1. ZnAl2SnO6 in R3: DFT-r2SCAN (remark: without LO-TO splitting) ω_max(Γ) 707 1/cm